delta-WN, keeping the WC lattice by DFT (r2SCAN) -> bulk resistivity × MFP, basal plane 5.973 10⁻¹⁶ Ω m², out-of-plane (c-axis) ρλ product 5.005 10⁻¹⁶ Ω m²
C1 Sc2 in R3̄m by DFT (PBEsol) -> bulk resistivity × MFP, basal plane 13.16 10⁻¹⁶ Ω m², out-of-plane (c-axis) ρλ product 85.40 10⁻¹⁶ Ω m²
Al, (001) plane strained biaxially by +1.5% by DFT (PBEsol) -> bulk resistivity × MFP, basal plane 4.999 10⁻¹⁶ Ω m², out-of-plane (c-axis) ρλ product 5.185 10⁻¹⁶ Ω m²
Al1 Cu1 Pt1 in P3m1 by RPBE -> bulk resistivity × MFP, basal plane 8.434 10⁻¹⁶ Ω m², out-of-plane (c-axis) ρλ product 7.753 10⁻¹⁶ Ω m²
TaHfCN in P4/mmm by DFT (PBEsol) -> bulk resistivity × MFP, basal plane 7.489 10⁻¹⁶ Ω m², out-of-plane (c-axis) ρλ product 6.954 10⁻¹⁶ Ω m²
bct In by DFT (PBEsol) -> bulk resistivity × MFP, basal plane 6.652 10⁻¹⁶ Ω m², out-of-plane (c-axis) ρλ product 7.574 10⁻¹⁶ Ω m²
Au, (001) plane strained biaxially by -2% by DFT (PBEsol) -> bulk resistivity × MFP, basal plane 8.406 10⁻¹⁶ Ω m², out-of-plane (c-axis) ρλ product 8.187 10⁻¹⁶ Ω m², average in-plane normal stress (+ tensile, − compressive) -2.402 GPa
hexagonal YSi₂ by r2SCAN+SOC -> bulk resistivity × MFP, basal plane 6.634 10⁻¹⁶ Ω m², out-of-plane (c-axis) ρλ product 11.74 10⁻¹⁶ Ω m²
Cu, (001) plane strained biaxially by -1.5% by DFT (PBEsol) -> bulk resistivity × MFP, basal plane 6.478 10⁻¹⁶ Ω m², out-of-plane (c-axis) ρλ product 6.372 10⁻¹⁶ Ω m², strain energy per atom 3.147 meV/atom
Au2 Ba1 in P6/mmm by DFT (PBEsol) -> bulk resistivity × MFP, basal plane 19.14 10⁻¹⁶ Ω m², out-of-plane (c-axis) ρλ product 35.91 10⁻¹⁶ Ω m²
alpha-Ti, (0001) plane strained biaxially by -2.4% by DFT (r2SCAN) -> bulk resistivity × MFP, basal plane 14.06 10⁻¹⁶ Ω m², out-of-plane (c-axis) ρλ product 10.28 10⁻¹⁶ Ω m², strain energy per atom 14.18 meV/atom, average in-plane normal stress (+ tensile, − compressive) -5.661 GPa
hexagonal close-packed Os by optB86b-vdW -> bulk resistivity × MFP, basal plane 6.402 10⁻¹⁶ Ω m², out-of-plane (c-axis) ρλ product 4.326 10⁻¹⁶ Ω m²